Simulation summary

LaNiGeN (P4/nmm), (100) surface, 5.7 Å film by EV93 => calculated band gap Eg 0.0 eV
Rb2Na2ThO4 (C2/m), neutral H interstitial, 27-atom cell, from the pure elements by PBEsol => formation energy E_f 0.6 eV